Computed values

- Fe3Pt (Pm-3n): G0W0@PBEsol τ_e at 2 eV (G₀W₀, PBEsol starting point) 2.7 fs, PBEsol+G₀W₀ inelastic mean free path (IMFP) of 2 eV electrons 0.8 nm, PBEsol+G₀W₀ inelastic mean free path (IMFP) of 5 eV electrons 0.5 nm, hole lifetime at 2 eV (G0W0 on PBEsol) 3.5 fs, hole λ_inel (2 eV, G₀W₀ on PBEsol) 0.5 nm, ratio of majority-spin to minority-spin electron inelastic mean free paths at 2 eV (G0W0 on PBEsol) 18.7
- Ag1 Au1 Zn2 (I-4m2), start: PBEsol: G0W0@PBEsol τ_e at 2 eV (G₀W₀, PBEsol starting point) 20.8 fs, PBEsol+G₀W₀ inelastic mean free path (IMFP) of 2 eV electrons 24.8 nm, hole lifetime at 2 eV (G0W0 on PBEsol) 14.4 fs, hole λ_inel (2 eV, G₀W₀ on PBEsol) 15.1 nm, PBEsol+G₀W₀ inelastic mean free path (IMFP) of 5 eV electrons 5.2 nm
- Au4 Sr1 Zn1 (P-6m2), start: PBEsol: G0W0@PBEsol τ_e at 2 eV (G₀W₀, PBEsol starting point) 7.2 fs, PBEsol+G₀W₀ inelastic mean free path (IMFP) of 2 eV electrons 4.9 nm, hole lifetime at 2 eV (G0W0 on PBEsol) 11.2 fs, hole λ_inel (2 eV, G₀W₀ on PBEsol) 4.2 nm, PBEsol+G₀W₀ inelastic mean free path (IMFP) of 5 eV electrons 1.2 nm
- Co1 Fe2 Ni1 (P4/mmm): G0W0@PBEsol τ_e at 2 eV (G₀W₀, PBEsol starting point) 2.1 fs, PBEsol+G₀W₀ inelastic mean free path (IMFP) of 2 eV electrons 1.4 nm, PBEsol+G₀W₀ inelastic mean free path (IMFP) of 5 eV electrons 1.1 nm, hole lifetime at 2 eV (G0W0 on PBEsol) 3.2 fs, hole λ_inel (2 eV, G₀W₀ on PBEsol) 0.5 nm, ratio of majority-spin to minority-spin electron inelastic mean free paths at 2 eV (G0W0 on PBEsol) 23.8
- Co1 Fe2 (C2/m), start: PBEsol: G0W0@PBEsol τ_e at 2 eV (G₀W₀, PBEsol starting point) 3.5 fs, PBEsol+G₀W₀ inelastic mean free path (IMFP) of 2 eV electrons 1.2 nm, hole lifetime at 2 eV (G0W0 on PBEsol) 5.3 fs, hole λ_inel (2 eV, G₀W₀ on PBEsol) 0.8 nm, PBEsol+G₀W₀ inelastic mean free path (IMFP) of 5 eV electrons 1.1 nm, ratio of majority-spin to minority-spin electron inelastic mean free paths at 2 eV (G0W0 on PBEsol) 28.0
- Ga3 Ti1 (I4/mmm), start: PBEsol: G0W0@PBEsol τ_e at 2 eV (G₀W₀, PBEsol starting point) 5.7 fs, PBEsol+G₀W₀ inelastic mean free path (IMFP) of 2 eV electrons 1.9 nm, hole lifetime at 2 eV (G0W0 on PBEsol) 8.8 fs, hole λ_inel (2 eV, G₀W₀ on PBEsol) 5.8 nm, PBEsol+G₀W₀ inelastic mean free path (IMFP) of 5 eV electrons 1.0 nm
- Au1 Cu2 (Cmmm), start: PBEsol: G0W0@PBEsol τ_e at 2 eV (G₀W₀, PBEsol starting point) 15.1 fs, PBEsol+G₀W₀ inelastic mean free path (IMFP) of 2 eV electrons 19.6 nm, hole lifetime at 2 eV (G0W0 on PBEsol) 15.4 fs, hole λ_inel (2 eV, G₀W₀ on PBEsol) 2.5 nm, PBEsol+G₀W₀ inelastic mean free path (IMFP) of 5 eV electrons 3.8 nm
- Co1 Fe4 Ni1 (P-3m1), start: PBEsol: G0W0@PBEsol τ_e at 2 eV (G₀W₀, PBEsol starting point) 3.1 fs, PBEsol+G₀W₀ inelastic mean free path (IMFP) of 2 eV electrons 0.9 nm, hole lifetime at 2 eV (G0W0 on PBEsol) 3.6 fs, hole λ_inel (2 eV, G₀W₀ on PBEsol) 0.5 nm, PBEsol+G₀W₀ inelastic mean free path (IMFP) of 5 eV electrons 1.1 nm, ratio of majority-spin to minority-spin electron inelastic mean free paths at 2 eV (G0W0 on PBEsol) 33.9